Simulation summary

Na2CdSe2O6 [R-3m] | LDA | volume per atom: 14 Å3/atom